Calculated properties

formula & case & method & remark & result \\
\hline
the gas-phase protolysis WH(CH3)5 + H2 → WH2(CH3)4 + CH4 & - & ωB97X-D3(BJ) & - & activation entropy at 298 K and 1 bar (from separated reactants, singlet path) -135.0 J/(mol K); zero-point contribution to the activation enthalpy (from separated reactants, singlet path) 21.4 kJ/mol \\
clean RuAl(110) surface & C atom (bonded to H, 2 C and Pt, and to Al of the surface) of intact adsorbed Pt(MeCp)Me3, coverage 1.00 per nm² & r2SCAN ΔSCF on r2SCAN+rVV10 geometries & its lab check passed, but had no case like this; partly dissociated, with a bond stretched by over 18%; at best metastable, as a reacted form is lower & core-level C 1s binding energy (from the Fermi level, calibrated to one measured line) 283.65 eV \\
non-polar orthorhombic (Pbcn) ZrO2 with S on 6.25% of the anion sites & stress-free, Zr32O60S4 cell & HSE06 on r2SCAN+rVV10 geometries & not checked against measurements & highest filled level relative to the polar Pca21 phase's (aligned at the anions) -0.45 eV; lowest empty level relative to the polar Pca21 phase's (aligned at the anions) 0.27 eV \\
amorphous indium gallium zinc oxide with an atomic ratio of In:Ga:Zn = 1:2:1 & O atom (neighbours Ga at 1.82 Å (which has 4 O), Ga at 1.88 Å (4 O), Zn at 2.03 Å (5 O); 3.13 Å from the defect) at an O vacancy (charge 0; the missing O was bonded to 2 Ga and 1 Zn; nearest metals Ga at 1.6 Å, Ga at 1.9 Å, Zn at 2.6 Å, Ga at 3.0 Å and Ga at 3.1 Å), 1 eV broadening, energy scale calibrated to ZnO's measured peak & r2SCAN with a full core hole & not checked against measurements; a learned potential made the glass & peak cross-section of the O K-edge absorption (1st of 2 peaks) 0.90 Mb; peak cross-section of the O K-edge absorption (2nd of 2 peaks) 0.93 Mb \\